- zircon ScVO4, neutral oxygen-site vacancy: r2SCAN with the RPA's correction RPA-corrected E_f(V_O) 5.18 eV
- cubic SrRuO3, neutral oxygen-site vacancy: r2SCAN with the RPA's correction RPA-corrected E_f(V_O) 3.00 eV
- LiCuO (I4/mmm, tetragonal), neutral oxygen-site vacancy: r2SCAN with the RPA's correction RPA-corrected E_f(V_O) 4.51 eV
- ilmenite-type ZnSnO3, neutral oxygen-site vacancy: r2SCAN with the RPA's correction RPA-corrected E_f(V_O) 4.40 eV